DFT results

r2SCAN0 predicts that a neutral Rb vacancy in Rb2OsO2F4 (space group C2/m) (36-atom cell) has a calculated HOMO-LUMO gap of 0.244 eV, a cell spin magnetic moment of 1 Bohr magnetons and a maximum site-projected spin moment of 0.236 Bohr magnetons. r2SCAN+D3(BJ) gives the (001) surface of Ti5VRh6 (space group Immm) (18.1 Å film) an E_surf of 2.8 J m-2. rev-vdW-DF2 gives the (110) surface of MgPtIn (space group I4mm) (14.7 Å film) (remark: doubtful: it includes the strain energy of another functional's geometry) an E_surf of 0.9 J m-2. HSE06 gives Cd₃Mg₂S₄Se (space group R3m, rhombohedral) a calculated largest spacing between adjacent energy levels near the Fermi level of 2.119 eV and a calculated HOMO-LUMO gap of 2.119 eV. r²SCAN gives MgZrAl (space group P-62m) a formation energy of -0.3 eV per atom. HSE06 predicts that a (110) slab of RhTi₂ (space group I4/mmm, tetragonal) (thickness t = 10.7 Å) has a work function φ of 4.2 eV. MS-PBEl gives Al₂C₂Hf₃Ta (space group P3m1, trigonal) a density of states within about 0.4 eV of the Fermi energy of 0.316 states/eV per atom. HSE06 predicts that a neutral Li-site vacancy in LiN₄NbSc₂ (space group Fmm2, orthorhombic) (supercell size: 32 atoms) (remark: doubtful) has a cell spin magnetic moment of 0.500 Bohr magnetons and a maximum site-projected spin moment of 0.125 Bohr magnetons. HSE06 gives Cu on the Hg site in BaBr₂HgO₂Pb (space group Cm, monoclinic) (substitution level 1/4) a calculated HOMO-LUMO gap of 2.131 eV, a cell spin magnetic moment of 1 Bohr magnetons and a maximum site-projected spin moment of 0.679 Bohr magnetons. r²SCAN predicts that a (101̄0) slab of Br₆Li₂RbSb (space group R3̄, rhombohedral) (thickness t = 7.9 Å) (remark: doubtful: it includes the strain energy of another functional's geometry) has an E_surf of 0.2 J m-2. HSE06 gives Be on the Pt site in MnP-type platinum monosilicide (substitution level 1/16) (remark: doubtful) a substitution energy E_sub of 2.4 eV. r2SCAN+rVV10 predicts that a (101) slab of Cr₃Mn₄ (space group I4/mmm, tetragonal) (thickness t = 8.2 Å) has an E_surf of 4.0 J m-2. r²SCAN predicts that a (001) slab of InLiO₆Si₂ clinopyroxene (thickness t = 10.1 Å) has an E_vac − E_VBM of 6.2 eV. N12 predicts that Ti on the Sb site in a sheet of Cu₂S₅Sb₂ (substitution level 1/8) (remark: doubtful: the cells may differ in a second way, such as a distortion that only some of them made, so their differences needn't come from the stated change) has a density of states within about 0.4 eV of the Fermi energy of 0.535 states/eV per atom. HISS+SOC gives a (010) slab of AsNa₂Tl (space group P2₁/m, monoclinic) (thickness t = 4.5 Å) an E_vac − E_CBM of 1.9 eV. LDA (VWN) predicts that Pd substituting for Pt (next to 3 Ge, 5 Pt and 2 Si) in Pt6Ge3Si (space group C2/m) (1 in 18) has a density of states within about 0.4 eV of the Fermi energy of 0.360 states/eV per atom. TM predicts that Cd₂Hg₂S₂Se₃Zn (space group Cm, monoclinic) (remark: doubtful: it includes the strain energy of another functional's geometry) has a ΔE_mix vs. Cm Cd₂Hg₂ZnS₅ and Cm Cd₂Hg₂ZnSe₅ of 2.134 meV/atom. r²SCAN predicts that HfPtGa6 (space group R-3m) has a density of states within about 0.4 eV of the Fermi energy of 0.286 states/eV per atom. r²SCAN predicts that Se on the S site (site 1 of 3) in AlCrLa₃S₇ (space group P6₃, hexagonal) (substitution level 1/14) has a substitution energy E_sub of 0.5 eV. rVV10 predicts that Si on the As site in AsBiSe₃ (space group R3m, rhombohedral) (substitution level 1/7) has a cell spin magnetic moment of 0.981 Bohr magnetons and a maximum site-projected spin moment of 0.205 Bohr magnetons. PET-OMAD-S (machine-learned potential) predicts that a (100) slab of RuSb₂Sr (space group P4/nmm, tetragonal) (thickness t = 8.7 Å) has an E_surf of 0.9 J m-2. PBEsol+SOC predicts that neodymium ditelluride (space group P4/nmm, tetragonal) has a total magnetic moment per atom of 1.1 μB/atom. PET-OMat-S (machine-learned potential) predicts that Ni₄Sn₆Y (space group I4̄2m, tetragonal) has a compression modulus of 82 GPa. optB88-vdW gives Se on the Cu site in copper(I) tetracyanoborate (space group P4̄3m, cubic) (substitution level 1/4) a calculated largest spacing between adjacent energy levels near the Fermi level of 2.512 eV and a calculated HOMO-LUMO gap of 0.226 eV. r2SCAN+SOC gives Zr on the Hf site in GeHfMo (space group P31m, trigonal) (substitution level 1/9) (remark: doubtful: it includes the strain energy of another functional's geometry) a substitution energy E_sub of -0.1 eV. PBEsol predicts that Al₈As₁₂GaIn₃ (space group Cm, monoclinic) has an electron effective mass m* of 0.08 m0. HSE06 predicts that ilmenite-type zinc metatitanate (space group R3̄, rhombohedral) has a calculated largest spacing between adjacent energy levels near the Fermi level of 4.863 eV and a calculated HOMO-LUMO gap of 4.863 eV. Experiment gives ZnTiO3 (R-3) a band gap of 3.1 eV. r2SCAN+rVV10+SOC gives Cd on the Ru site in rutile-type ruthenia (12.5% Cd substitution) (remark: doubtful: the average over energy may be far from the value at the Fermi level itself, and can even change the other way) a density of states within about 0.4 eV of the Fermi energy of 0.561 states/eV per atom. r2SCAN+rVV10 predicts that a (110) slab of Au₂NiZn (space group P4mm, tetragonal) (thickness t = 8.1 Å) has a work function φ of 4.9 eV. HSE06 gives a (0001) slab of C40 chromium disilicide (space group P6₂22, hexagonal) (thickness t = 10.5 Å) a calculated lowest direct bandgap of 0.450 eV. Experiment gives bulk CrSi2 (P6222) a smallest direct gap of 0.67 eV (optical absorption). MACE-MPA-0 (machine-learned potential) gives AlCa₂Sn₃Zn₄ (space group C222, orthorhombic) a formation energy of -0.3 eV per atom. r2SCAN+SOC gives Al₃Hf₂W (space group R3̄m, rhombohedral) a formation energy of -0.4 eV per atom.